Calculated properties

We ran r2SCAN meta-GGA on Ta₄WC₂N₃ (Cm, No. 8) and found that its lattice parameter a is 12.56 Å, its unit-cell edge length b is 2.956 Å and its c is 5.867 Å.
We ran rVV10 on a substitutional Br impurity at the Se site (Br_Se) (site 2 of 4) in In₅Ga₃Se₄S₄ (P1, No. 1) (substitution level 1/8) and found that its lattice parameter a is 3.939 Å, its unit-cell edge length b is 6.834 Å, its c is 16.75 Å, its mean distance between the dopant and its 3 nearest neighbours is 2.775 Å and its relative change in volume per atom is 0.960 %.
We ran r2SCAN meta-GGA on a substitutional Cd impurity at the Ag site (Cd_Ag) in Y₃Ag₃SnSe₈ (R-3m, No. 166) (substitution level 1/6) and found that its lattice parameter a is 8.210 Å, its c is 19.61 Å, its mean distance between the dopant and its 6 nearest neighbours is 2.846 Å and its relative change in volume per atom is -0.106 %.
We ran r2SCAN meta-GGA on Hg substituting for Au in Sr2Pt3AuSi4 (P-4m2) (1 in 4) and found that its lattice parameter a is 4.343 Å, its c is 9.954 Å, its mean distance between the dopant and its 4 nearest neighbours is 2.623 Å and its relative change in volume per atom is 0.558 %.
We ran r2SCAN meta-GGA on Ag substituting for Rh in ScHfIrRh (F-43m) (1 in 8) and found that its lattice parameter a is 6.492 Å, its mean distance between the dopant and its 8 nearest neighbours is 2.848 Å and its relative change in volume per atom is 0.834 %.
We ran r2SCAN meta-GGA on Pd2Au5Ag2 (C2/m) and found that its lattice parameter a is 9.038 Å, its unit-cell edge length b is 4.104 Å, its c is 8.582 Å, its crystal density is 15.51 g/cm^3, its mean nearest-neighbor separation is 2.829 Å and its ∠(a, c) of the conventional cell is 108.0 deg.
When GaBAsSb (Pmm2) is calculated with r2SCAN meta-GGA, the lattice parameter a is 3.810 Å, the unit-cell edge length b is 3.849 Å and the c is 5.596 Å.
We ran r2SCAN meta-GGA on In substituting for Pb in alpha-PbO2 (Pbcn) (1 in 8) and found that its lattice parameter a is 4.963 Å, its unit-cell edge length b is 6.038 Å, its c is 5.513 Å, its mean distance between the dopant and its 6 nearest neighbours is 2.162 Å and its relative change in volume per atom is 0.379 %.
When a substitutional Al impurity at the Co site (Al_Co) in cubic Laves phase TiCo₂ (substitution level 1/16) is calculated with r2SCAN meta-GGA, the lattice parameter a is 6.612 Å, the mean distance between the dopant and its 6 nearest neighbours is 2.357 Å and the relative change in volume per atom is 1.527 %.
We ran r2SCAN meta-GGA on Pt₂Ni₈Ga (C2/m, No. 12) and found that its lattice parameter a is 12.95 Å, its unit-cell edge length b is 3.621 Å, its c is 5.717 Å, its crystal density is 11.98 g/cm^3, its mean nearest-neighbor separation is 2.479 Å and its ∠(a, c) of the conventional cell is 106.0 deg.
We ran r2SCAN meta-GGA on Ga substituting for Cd (site 1 of 5) in Cd5SSe4 (Cm) (1 in 15) and found that its lattice parameter a is 14.25 Å, its unit-cell edge length b is 4.306 Å, its c is 10.50 Å, its mean distance between the dopant and its 4 nearest neighbours is 2.492 Å and its relative change in volume per atom is -0.333 %.
When InGaAl₄Sb₆ (Pm, No. 6) is calculated with r2SCAN meta-GGA, the lattice parameter a is 7.636 Å, the unit-cell edge length b is 4.403 Å and the c is 10.79 Å.